At the r2SCAN level, tetragonal Mg2Rh (space group I4/mmm) shows a formation energy from the elements of -0.43 eV/atom.
At the r2SCAN+rVV10 level, Ba2Ag5BiTe6 (space group C2/m) shows a formation energy from the elements of -0.69 eV/atom.
At the r2SCAN+rVV10 level, Ba2ScGaTe5 (space group Cmc21) shows a formation energy from the elements of -1.47 eV/atom.
At the r2SCAN+rVV10 level, orthorhombic BaBiCuS3 (space group Cmcm) shows a formation energy from the elements of -1.12 eV/atom.
At the r2SCAN+rVV10 level, orthorhombic barium aluminum sulfide (BaAl2S4) (space group Ama2) shows a formation energy from the elements of -1.72 eV/atom.
According to r2SCAN+D4, triclinic Cl2H6O5P2 (space group P1) has a formation energy from the elements of -1.19 eV/atom.
According to r2SCAN, NbBeB (space group I41md) has a formation energy from the elements of -0.72 eV/atom.
According to r2SCAN+D4, rhombohedral GeI2Y2 (space group R-3m) has a formation energy from the elements of -1.45 eV/atom.